First-principles data

[DD-r²SCAN] beta-silicon carbide, Ru replacing Si (Ru_Si), most stable geometry for each charge state (remark: not checked against measurements): relaxation volume (charge 0) = 5.3 Å³, slope of the formation energy with tensile biaxial strain in the (001) plane (charge 0) = -105 meV/%, slope of the formation energy with tensile strain under uniaxial stress along [110] (charge 0) = -56 meV/%
[RPBE on r²SCAN+rVV10 geometries] single Bi atom on S-deficient freestanding monolayer 1T-SnS2, with a closest pair of S atoms removed from the top and bottom surfaces (remark: the same calculation in r2SCAN+rVV10 missed its lab check): binding energy (at its deepest site, against the free atom, positive if bound) = 1.38 eV, energy relative to the free atom (at the transition state for passing through) = 0.53 eV, energy relative to an adatom on the pristine sheet (at its deepest site) = -0.94 eV, energy relative to an adatom on the pristine sheet (at the transition state for passing through) = 0.97 eV
[ωB97M-V//PBE0-D3(BJ)] gas-phase reaction BH2(NH2) → BH(NH2) + H (remark: not checked against measurements): bond dissociation enthalpy at 298 K = 448.3 kJ/mol, Gibbs energy of reaction at 298 K and 1 bar = 412 kJ/mol, Gibbs energy of reaction at 500 K and 1 bar = 386 kJ/mol, Gibbs energy of reaction at 700 K and 1 bar = 360 kJ/mol
[r²SCAN with semicore states] InGaZnO4 in a low-density amorphous state at 4.75 g/cm³, O atom (bonded to 1 In and 3 Zn at 2.04 to 2.12 Å), pristine structure from quench run 4 (remark: such values missed their lab check; a learned potential made the glass): quadrupole coupling C_Q of ¹⁷O = 2.56 MHz